one-shot HSE06 on r²SCAN+rVV10 orbitals and geometries gives an unsupported (011) nanosheet comprising 8 cationic layers of m-ZrO2 (P21/c) (in-plane lattice relaxed, with areas as cut, bare) (remark: this method missed its lab check; the k-mesh can miss a band edge) an ionization energy from the bulk VBM averaged over both surfaces of 7.19 eV.
one-shot HSE06 on r²SCAN+rVV10 orbitals and geometries predicts that an unsupported (011) nanosheet comprising 8 cationic layers of m-HfO2 (P21/c) (with 3 × (O replaced by 2 F) on each face per 37 Å² cell) (remark: this method missed its lab check; the k-mesh can miss a band edge) has an ionization energy from the bulk VBM averaged over both surfaces of 10.49 eV.